1. YCo$_4$B$_4$ (space group No. 137): r²SCAN (remark: the magnetic order is undecided) magnetic moment 0.00 μ_B/atom